Simulation summary

| Compound | Space group | Functional | Result |
|---|---|---|---|
| YFeCu | No. 74 | PBE | crystallographic density D_x 6.981 g/cm3; average nearest-neighbor distance 2.707 Å; c 7.530 Å; ⟨d⟩ from the Fe site to its 6 NNs 2.588 Å |
| Cu2Mg2CO | R3m | PBEsol | crystallographic density D_x 4.784 g/cm3; average nearest-neighbor distance 2.149 Å; lattice parameter a 3.682 Å; c 18.07 Å; mean radius of the first coordination shell around the copper site 2.415 Å |
| BaPbZr2O6 | P4/mmm | PBEsol | crystallographic density D_x 7.148 g/cm3; average nearest-neighbor distance 2.256 Å; lattice parameter a 5.892 Å; c 4.169 Å; ⟨d⟩ from the Pb site to its 12 NNs 2.948 Å |
| TaCr2MoCN3 | No. 156 | PBE | crystallographic density D_x 9.600 g/cm3; average nearest-neighbor distance 2.084 Å; lattice parameter a 2.809 Å; c 11.01 Å; ⟨d⟩ from the Cr site to its 6 NNs 2.049 Å |